DFT results

SnSi$_2$CGe$_2$ [P3m1], neutral silicon-on-germanium antisite (Si$_\text{Ge}$) (next to 4 Si), pure-element reservoirs, 24-atom supercell; PET-MAD-S 1.6 (machine-learned potential); formation enthalpy -0.03 eV
ordered AlP$_{0.5}$As$_{0.25}$Sb$_{0.25}$ [R3m], (11$\bar{2}$0)-oriented surface, 10.1-Å-thick slab; revPBE (remark: doubtful: it includes the strain energy of another functional's geometry); surface formation energy 0.58 J/m2